Computed values

1. tetragonal Pt7ZnSi2 (platinum zinc silicide) [I4/mmm, tetragonal], (100) surface, t_film = 3.9 Å: r2SCAN avg. NN distance r_NN 2.431 Å, extent of the slab's atomic coordinates along the surface normal 2.283 Å, closest atom–atom distance 2.395 Å
2. La3Zn2Al intermetallic, (110)-oriented film, thickness ≈ 13 Å: optPBE-vdW E_vac − E_F 3.27 eV
3. C1 K1 N1 Se1 [P21/c, monoclinic], Rb on the K site, 1/8 substitution: PBEsol (remark: doubtful: the cell isn't fully relaxed) substitution energy -0.02 eV
4. rhombohedral Ti2WC2 (titanium tungsten carbide) [R3m, rhombohedral]: r2SCAN+SOC near-Fermi-level density of states (DOS, window half-width ≈ 0.4 eV) 0.271 states/eV per atom
5. ZrRhCuIn intermetallic, (110)-oriented film, approx. thickness 9 Å, Au instead of the outermost Cu: vdW-DF3-opt2 calculated band gap 0.00 eV
6. monoclinic SrMnBi2 intermetallic [C2, monoclinic], neutral Mn-site vacancy (V_Mn) (site 2 of 2), 32 atoms/cell: PBEsol (remark: doubtful: the moment doesn't fit the electron count, so bands are partly filled on this k-mesh) total spin moment per cell 3.482 Bohr magnetons, largest atomic spin magnetic moment 3.823 Bohr magnetons
7. ScAu2Al [Fm-3m]: vdW-DF-cx near-Fermi-level density of states (DOS, window half-width ≈ 0.2 eV) 0.448 states/eV per atom, average band velocity magnitude at E_F 7.085 10⁵ m/s
8. cubic Pt7Sn intermetallic [Fm-3m, cubic], Ni at the Pt position (Ni_Pt) (next to 12 Pt), site fraction 1/28: HSE12 (remark: doubtful) total spin moment per cell 8.972 Bohr magnetons
9. cubic BaFeO3 (barium iron oxide) [Pm-3m, cubic], Rb at the Ba position (Rb_Ba), site fraction 1/7: PBEsol substitution energy 4.44 eV
10. rhombohedral Na3Pt10Si5 (sodium platinum silicide) [R32, rhombohedral], Ag at the Pt position (Ag_Pt) (site 1 of 3), site fraction 1/20: r2SCAN+SOC substitution energy 0.54 eV
11. monoclinic CaTiGeO5 [C2/c, monoclinic], Cl at the O position (Cl_O) (next to 1 Ge), site fraction 1/20: HISS calculated E_gap (HOMO-LUMO) 2.947 eV, total spin moment per cell 1 Bohr magnetons, largest atomic spin magnetic moment 0.762 Bohr magnetons
12. orthorhombic Sr2Pd2Au2As2BiSb [Imma, orthorhombic]: HSEsol near-Fermi-level density of states (DOS, window half-width ≈ 0.4 eV) 0.330 states/eV per atom, energy of mixing ΔE_mix (reference states: SrPdAuAsSb and SrPdAuAsBi, both in space group P4/nmm) -4.331 meV atom⁻¹